First-principles data

Boltzmann equation in PET-MAD, on a structure that the potential relaxed and DFT didn't gives NaCdSb (Pbca) (temperature: 300) an off-diagonal share of the lattice thermal conductivity at 300 K in an MLIP-based BTE calculation of 19.00 %, a Γ_4ph/Γ_total of heat-carrying modes (300 K, BTE, ML potential) of 9.0 %, a Λ50 at 300 K (phonon BTE, MLIP) of 23.5 nm, a κph(300 K) along a from Boltzmann transport with a machine-learned force field of 0.97 W m-1 K-1, a κL along b at 300 K (BTE, MLIP) of 0.87 W m-1 K-1 and a c-axis lattice thermal conductivity at 300 K from the Boltzmann transport equation with a machine-learned potential of 0.85 W m-1 K-1.